When a complex of a Zn-site vacancy and a Zn-site vacancy in zinc-blende ZnS [F$\bar{4}$3m] (charge -2, atom: Zn with 3 S at 2.25 to 2.28 Å, 4.1 Å from the defect) is calculated with r2SCAN, the ground-state Bader charge of Zn is 0.91 e and the change in Zn Bader charge relative to the perfect crystal is -0.03 e.

When an O atom (bonded to 1 Ga and 3 Zn; 3.12 Å from the defect) at an O vacancy holding two H (charge 0; as two H on metals; the missing O was bonded to 4 Zn; nearest metals Zn at 1.6 Å, Zn at 2.1 Å, Zn at 2.1 Å, Zn at 2.7 Å and Zn at 3.5 Å) in a-GaZnO (Ga:Zn = 1:5) is calculated with LAK on r²SCAN geometries (remark: such values missed their lab check; a learned potential made the glass; includes a lasting rearrangement of the glass), the electric quadrupole coupling constant C_Q of the O-17 nucleus is -2.46 MHz.